Within PET-OMAD-S+D3(BJ) (machine-learned potential), ordered Cd0.5Hg0.5S0.5Se0.5 (space group P3m1, trigonal) is found to have a bulk modulus K of 60 GPa.